Computed values

With r²SCAN+rVV10, we obtain for C6H16BrN (P21) a Br quadrupolar coupling constant CQ (absolute value) of 35.4 MHz and a max. NQR freq. (Br) of 18.2 MHz.
With DFT (r2SCAN), we obtain for K2MgU3O11 (potassium magnesium uranium oxide) (R-3c) a Mg quadrupolar coupling constant CQ (absolute value) of 1.62 MHz, a max. NQR freq. (Mg) of 0.486 MHz, a U-site Vzz of -59.0 ×10²¹ V/m² and an electric field gradient asymmetry η at the uranium nucleus of 0.73.
With r²SCAN+rVV10, we obtain for C16H15NOS (Cc) a N quadrupolar coupling constant CQ (absolute value) of 4.27 MHz, a max. NQR freq. (N) of 3.35 MHz, a S-site Vzz of 16.3 ×10²¹ V/m², an electric field gradient asymmetry η at the sulfur nucleus of 0.49, a S quadrupolar coupling constant CQ (absolute value) of 27.3 MHz and a max. NQR freq. (S) of 14.2 MHz.
With DFT (r2SCAN), we obtain for CaScNi2Si4 (Amm2) a Sc quadrupolar coupling constant CQ (absolute value) of 11.2 MHz and a max. NQR freq. (Sc) of 2.36 MHz.
Calculations on Th6PdSb2 (P-62m) with r²SCAN+rVV10 yield a Sb quadrupolar coupling constant CQ (absolute value) of 24.0 MHz and a max. NQR freq. (Sb) of 7.19 MHz.
Calculations on C8H10KNO6S (P-1) with r²SCAN+rVV10 yield a N quadrupolar coupling constant CQ (absolute value) of 3.05 MHz, a max. NQR freq. (N) of 2.68 MHz, a S-site Vzz of 6.95 ×10²¹ V/m², an electric field gradient asymmetry η at the sulfur nucleus of 0.12, a S quadrupolar coupling constant CQ (absolute value) of 11.7 MHz and a max. NQR freq. (S) of 5.85 MHz.
With DFT (r2SCAN), we obtain for FeNi2ZnN (iron nickel zinc nitride) (P4/mmm) a N quadrupolar coupling constant CQ (absolute value) of 0.568 MHz and a max. NQR freq. (N) of 0.426 MHz.
Calculations on EuGeO8P2 (C2/m) with DFT (r2SCAN) yield a Ge quadrupolar coupling constant CQ (absolute value) of 18.1 MHz, a max. NQR freq. (Ge) of 3.00 MHz, a P-site Vzz of -2.99 ×10²¹ V/m² and an electric field gradient asymmetry η at the phosphorus nucleus of 0.03.